When Mg-doped tetragonal (P42/nmc) HfO2 with Mg on 6.25% of cation sites and compensating vacancies on 3.12% of O sites (in-plane cell vectors of the polar phase's (111) plane scaled by +2% biaxial strain, own orientation of lowest energy, one special quasi-random Hf30Mg2O62 cell) is calculated with DFT-LDA (remark: the same calculation in r2SCAN+rVV10 missed its lab check; the tetragonal cell is distorted, and is tetragonal only on average), the energy above the polar Pca2_1 film is -8.8 meV per formula unit.
When the polar Pca2₁ phase of HfO2 with 6.25 cat.% Y and 6.25 cat.% Ta (in-plane cell vectors of the polar phase's (001) plane scaled by +2% biaxial strain, own orientation of lowest energy, one special quasi-random Hf28Y2Ta2O64 cell) is calculated with HSE06 on r2SCAN+rVV10 geometries (remark: not checked against measurements), the energy above the polar Pca2_1 film is -9.9 meV per formula unit.
We ran DFT-LDA on Hf0.5Zr0.5O2 in the antipolar orthorhombic phase, space group Pbca (No. 61) (in-plane cell vectors of the polar phase's (101) plane scaled by +1% biaxial strain, own orientation of lowest energy, one special quasi-random Hf16Zr16O64 cell) (remark: not checked against measurements) and found that its energy above the polar Pca2_1 film is -12.4 meV per formula unit.
We ran r2SCAN+rVV10 on t-ZrO2 (P42/nmc) (in-plane cell vectors of the polar phase's (011) plane scaled by +2% biaxial strain, own orientation of lowest energy) (remark: this method missed its lab check) and found that its energy above the polar Pca2_1 film is 39.3 meV per formula unit.
We ran HSE06 on r2SCAN+rVV10 geometries on N-doped tetragonal (P42/nmc) ZrO2 with N on 3.12% of anion sites and charge-compensating O vacancies on 1.56% of O sites (sharing the in-plane lattice of the polar phase's (001) film at -2% biaxial strain, in the orientation where its own energy is lowest, Zr32O61N2 computational cell) (remark: the same calculation in r2SCAN+rVV10 missed its lab check) and found that its energy above the polar Pca2_1 film is 9.3 meV per formula unit.
When HfO2 + 6.25 at.% Ba (cation basis), orthorhombic Pbca, antipolar, with 3.12% of O sites empty to balance the dopant charge (in-plane cell vectors of the polar phase's (111) plane scaled by -2% biaxial strain, own orientation of lowest energy, one special quasi-random Hf30Ba2O62 cell) is calculated with r2SCAN+rVV10 (remark: not checked against measurements), the energy above the polar Pca2_1 film is -40.2 meV per formula unit.
We ran r2SCAN+rVV10 on Sc-doped tetragonal (P42/nmc) HfO2 with Sc on 12.5% of cation sites and compensating vacancies on 3.12% of O sites (in-plane cell vectors of the polar phase's (001) plane scaled by +2% biaxial strain, own orientation of lowest energy, one special quasi-random Hf28Sc4O62 cell) (remark: this method missed its lab check; the tetragonal cell is distorted, and is tetragonal only on average) and found that its energy above the polar Pca2_1 film is 17.1 meV per formula unit.
When titanium-doped Hf0.5Zr0.5O2 in the polar Pca2_1 phase, Ti on 12.5% of cation sites (in-plane cell vectors of the polar phase's (111) plane scaled by 0% biaxial strain, own orientation of lowest energy, one special quasi-random Hf14Zr14Ti4O64 cell) is calculated with r²SCAN (remark: not checked against measurements), the energy above the polar Pca2_1 film is 0.0 meV per formula unit.
When cerium-doped HfO2 in the polar Pca2_1 phase, Ce on 12.5% of cation sites (in-plane cell vectors of the polar phase's (111) plane scaled by -2% biaxial strain, own orientation of lowest energy, one special quasi-random Hf28Ce4O64 cell) is calculated with r2SCAN+rVV10 (remark: not checked against measurements), the energy above the polar Pca2_1 film is -0.3 meV per formula unit.
When HfO2 + 6.25 at.% Nd (cation basis), orthorhombic Pbca, antipolar, with 1.56% of O sites empty to balance the dopant charge (in-plane cell vectors of the polar phase's (111) plane scaled by -2% biaxial strain, own orientation of lowest energy, one special quasi-random Hf30Nd2O63 cell) is calculated with GGA-PBEsol (remark: not checked against measurements), the energy above the polar Pca2_1 film is -7.6 meV per formula unit.
When antipolar orthorhombic (Pbca) Hf0.5Zr0.5O2 with uncompensated vacancies on 3.12% of the O sites (clamped to the polar phase's (111) plane at 0% biaxial strain, in its own lowest orientation, one quasi-random Hf16Zr16O62 cell) is calculated with HSE06 on r2SCAN+rVV10 geometries (remark: not checked against measurements), the energy above the polar Pca2_1 film is -12.7 meV per formula unit.
When polar o-Hf0.5Zr0.5O2 with 3.12% of the cations replaced by Be and 1.56% of the O sites left vacant as compensation (in-plane cell vectors of the polar phase's (001) plane scaled by +2% biaxial strain, own orientation of lowest energy, one special quasi-random Zr16Hf15BeO63 cell) is calculated with r²SCAN (remark: not checked against measurements), the energy above the polar Pca2_1 film is -15.9 meV per formula unit.
When non-polar orthorhombic (Pbcn) HfO2 with La on 6.25% of the cation sites and compensating vacancies on 1.56% of the O sites (clamped to the polar phase's (001) plane at -2% biaxial strain, in its own lowest orientation, one quasi-random Hf30La2O63 cell) is calculated with HSE06 on r2SCAN+rVV10 geometries (remark: not checked against measurements), the energy above the polar Pca2_1 film is -21.0 meV per formula unit.
We ran GGA-PBEsol on polar orthorhombic (Pca21) ZrO2 with Sn on 6.25% of the cation sites (clamped to the polar phase's (111) plane at 0% biaxial strain, in its own lowest orientation, one quasi-random Zr30Sn2O64 cell) (remark: not checked against measurements) and found that its energy above the polar Pca2_1 film is 0.0 meV per formula unit.
When polar orthorhombic (Pca21) HfO2 with Sc on 6.25% of the cation sites and compensating vacancies on 1.56% of the O sites (clamped to the polar phase's (111) plane at +1% biaxial strain, in its own lowest orientation, one quasi-random Hf30Sc2O63 cell) is calculated with HSE06 on r2SCAN+rVV10 geometries (remark: not checked against measurements), the energy above the polar Pca2_1 film is 0.0 meV per formula unit.
When Mg-doped tetragonal (P42/nmc) Hf0.5Zr0.5O2 with Mg on 6.25% of cation sites and compensating vacancies on 3.12% of O sites (in-plane cell vectors of the polar phase's (001) plane scaled by -2% biaxial strain, own orientation of lowest energy, one special quasi-random Hf15Zr15Mg2O62 cell) is calculated with r2SCAN+rVV10 (remark: this method missed its lab check), the energy above the polar Pca2_1 film is -8.6 meV per formula unit.
When polar o-ZrO2 with 6.25% of the cations replaced by La and 1.56% of the O sites left vacant as compensation (in-plane cell vectors of the polar phase's (001) plane scaled by +2% biaxial strain, own orientation of lowest energy, one special quasi-random Zr30La2O63 cell) is calculated with HSE06 on r2SCAN+rVV10 geometries (remark: not checked against measurements), the energy above the polar Pca2_1 film is -14.4 meV per formula unit.
When polar o-Hf0.5Zr0.5O2 with 6.25% of the cations replaced by Sr and 3.12% of the O sites left vacant as compensation (in-plane cell vectors of the polar phase's (001) plane scaled by -2% biaxial strain, own orientation of lowest energy, one special quasi-random Hf15Zr15Sr2O62 cell) is calculated with GGA-PBEsol (remark: not checked against measurements), the energy above the polar Pca2_1 film is -22.9 meV per formula unit.
When polar o-Hf0.5Zr0.5O2 with 3.12% of the cations replaced by Sr and 1.56% of the O sites left vacant as compensation (in-plane cell vectors of the polar phase's (001) plane scaled by -3% biaxial strain, own orientation of lowest energy, one special quasi-random Zr16Hf15SrO63 cell) is calculated with r²SCAN (remark: not checked against measurements), the energy above the polar Pca2_1 film is -59.6 meV per formula unit.
We ran HSE06 on r2SCAN+rVV10 geometries on monoclinic ZrO2, space group P21/c, doped with lanthanum (12.5% of cation sites) and containing 3.12% compensating oxygen vacancies (in-plane cell vectors of the polar phase's (001) plane scaled by 0% biaxial strain, own orientation of lowest energy, one special quasi-random Zr28La4O62 cell) (remark: not checked against measurements; the polar phase is strongly distorted) and found that its energy above the polar Pca2_1 film is -13.8 meV per formula unit.
We ran r2SCAN+rVV10 on monoclinic (P21/c) Hf0.5Zr0.5O2 with Sn on 6.25% of the cation sites (clamped to the polar phase's (111) plane at +2% biaxial strain, in its own lowest orientation, one quasi-random Hf15Zr15Sn2O64 cell) (remark: not checked against measurements) and found that its energy above the polar Pca2_1 film is -7.5 meV per formula unit.
When polar o-HfO2 with 6.25% of the cations replaced by Gd and 1.56% of the O sites left vacant as compensation (in-plane cell vectors of the polar phase's (111) plane scaled by -3% biaxial strain, own orientation of lowest energy, one special quasi-random Hf30Gd2O63 cell) is calculated with HSE06 on r2SCAN+rVV10 geometries (remark: not checked against measurements), the energy above the polar Pca2_1 film is -7.1 meV per formula unit.
When monoclinic Hf0.5Zr0.5O2, space group P21/c, doped with aluminum (6.25% of cation sites) and containing 1.56% compensating oxygen vacancies (in-plane cell vectors of the polar phase's (001) plane scaled by +1% biaxial strain, own orientation of lowest energy, one special quasi-random Hf15Zr15Al2O63 cell) is calculated with r²SCAN (remark: not checked against measurements), the energy above the polar Pca2_1 film is -50.5 meV per formula unit.
When monoclinic P21/c ZrO2 with uncompensated V_O on 1.56% of the O sites (sharing the in-plane lattice of the polar phase's (001) film at +2% biaxial strain, in the orientation where its own energy is lowest, Zr32O63 computational cell) is calculated with r2SCAN+rVV10 (remark: not checked against measurements), the energy above the polar Pca2_1 film is -57.9 meV per formula unit.